Simulation summary

Task: estimate the DFT-HSE06 result for Hf0.5Zr0.5O2:Mg (6.25 cat%) in the monoclinic P21/c phase with compensating V_O on 3.12% of sites (fully relaxed, single Hf15Zr15Mg2O62 SQS) (remark: not checked against measurements).
Answer: mean optical permittivity 4.26

Q: What does DFT (LDA) give for lanthanum and yttrium co-doped monoclinic ZrO2 (P21/c) on 6.25% and 6.25% of cation sites respectively, with 3.12% of O sites vacant for charge compensation (fully relaxed, single Zr28La2Y2O62 SQS) (remark: not checked against measurements)?
A: The mean optical permittivity is 5.16.

Task: estimate the DFT (LDA) result for tetragonal P42/nmc Hf0.5Zr0.5O2 with Dy substituting 6.25% of the cation sites and charge-compensating vacancies on 1.56% of the O sites (fully relaxed, single Hf15Zr15Dy2O63 SQS) (remark: not checked against measurements).
Answer: mean optical permittivity 5.35

Q: What does DFT-HSE06 give for Hf0.5Zr0.5O2:Dy (18.8 cat%) in the monoclinic P21/c phase with compensating V_O on 4.69% of sites (fully relaxed, single Hf13Zr13Dy6O61 SQS) (remark: not checked against measurements)?
A: The mean optical permittivity is 4.21.